Calculated properties

ωB97M-V/SMD//B3LYP-D4 with no outer waters run on aqueous [PtCl6]²⁻, octahedral, singlet finished: intrinsic atomic orbital partial charge on platinum = 1.17 e, mean q_IAO per Cl ligand = -0.53 e
ωB97M-V/SMD//B3LYP-D4 with no outer waters run on [Pt(SO4)(H2O)3]⁰(aq), square planar, singlet, ligand bound by 1 sulfuryl O; ligand, in any protonation state: sulfate finished: intrinsic atomic orbital partial charge on platinum = 0.93 e, sum of IAO partial charges over the atoms of the SO4 ligand = -1.53 e, IAO charge per coordinated H2O (avg.) = 0.20 e, most positive H atomic charge (IAO) = 0.455 e
ωB97M-V/SMD//B3LYP-D4 with no outer waters run on [Pt(C2H3O2)(H2O)3]⁺(aq), square planar, singlet, ligand bound by 1 carboxyl O; ligand, in any protonation state: acetate finished: intrinsic atomic orbital partial charge on platinum = 0.93 e, intrinsic atomic orbital charge on the acetate ligand = -0.52 e, IAO charge per coordinated H2O (avg.) = 0.20 e, most positive H atomic charge (IAO) = 0.456 e
ωB97M-V/SMD//B3LYP-D4 with no outer waters run on aqueous [Pt(C3H4N2)(H2O)3]²⁺, square planar, singlet, ligand bound by 1 ring N, protonated at ring N; ligand, in any protonation state: imidazole finished: intrinsic atomic orbital partial charge on platinum = 0.92 e, intrinsic atomic orbital charge on the imidazole ligand = 0.36 e, IAO charge per coordinated H2O (avg.) = 0.24 e, most positive H atomic charge (IAO) = 0.458 e